## Ac$_2$AgPo$_4$Rb (Cmcm, orthorhombic)
HSE06 results
computed energy gap: 1.63 eV

## Li2O (P2/m)
r2SCANh results
computed energy gap: 3.74 eV
experimental value: Li2O (Fm-3m): band gap 8.0 eV (single crystal)

## PtAu2Cl4 (C2/m)
HSE06 results
computed energy gap: 2.67 eV

## Sr$_2$Cu$_2$SnSe$_4$ (strontium copper tin selenide) (R$\bar{3}$m, rhombohedral)
r2SCAN results
computed energy gap: 1.22 eV